First-principles data

compound  symmetry  system  method  remark  average bond length change upon relaxation from the ideal cut [%]  maximum wire width measured from nucleus to nucleus [Å]
platinum dialuminide (PtAl₂)  Fm3̄m  freestanding NW (wire axis ∥ [110], D = 1.14 nm), 25 atoms per repeat, as Al16Pt9  r²SCAN  -  -2.1  11.7
platinum monosilicide (PtSi)  Pnma  freestanding NW (wire axis ∥ [100], D = 1.17 nm), 40 atoms per repeat, as Pt20Si20  r²SCAN  partly reconstructed from the ideal cut  -0.6  11.0